First-principles data

crystal, system, theory, remark, "band shift due to the defect at cation plane 1, relative to E_F [eV]", "band shift due to the defect at cation plane 2, relative to E_F [eV]", "band shift due to the defect at cation plane 3, relative to E_F [eV]", "band shift due to the defect at cation plane 4, relative to E_F [eV]", "band shift due to the defect at cation plane 5, relative to E_F [eV]", "band shift due to the defect at cation plane 6, relative to E_F [eV]"
polar Pca2_1 Hf₀.₅Zr₀.₅O₂(111) slab between the (0001) faces of two ruthenium electrodes shorted together, "6 cation planes thick, ordered alloy, hcp Ru strained to fit the film, abrupt single-domain model, polarization counted from cubic fluorite, polarized from bottom to top, with one added O atom just above cation plane 4 from the bottom (by its place in the cubic fluorite), one per 45 Å², neutral cell, planes counted from the interface that the polarization points away from", r2SCAN+rVV10, not checked against measurements; the added atom left the layer that it was put in, 0.05, 0.11, 0.19, 0.23, 0.19, 0.06
polar Pca2_1 Hf₀.₅Zr₀.₅O₂(001) slab between the (110) faces of two molybdenum electrodes shorted together, "film 8 cation planes thick, ordered alloying, bcc Mo at the film's in-plane lattice constant, sharp monodomain, cubic fluorite reference for P, P oriented bottom to top, one O interstitial between cation planes 4 and 5 (bottom-up count), one per 79 Å², neutral supercell, planes counted from the interface at the tail of the polarization", r2SCAN+rVV10, not checked against measurements, 0.00, -0.02, -0.06, -0.10, -0.11, -0.04
"shorted FeCAP made of (001)-oriented Pca21 Hf₀.₅Zr₀.₅O₂ and (111)-oriented, titanium-terminated TiC electrodes", "8 cation planes thick, ordered alloy, rock-salt TiC strained to fit the film, abrupt single-domain model, polarization counted from cubic fluorite, polarized from bottom to top, with one O moved from the film's outermost layer into the electrode at the bottom interface, one per 79 Å², neutral cell, planes counted from the interface that the polarization points away from", r2SCAN+rVV10, not checked against measurements; an electrode reconstructed; the defect may be spread over several sites; the film became distorted at an interface, 0.27, 0.19, 0.23, 0.18, 0.13, 0.07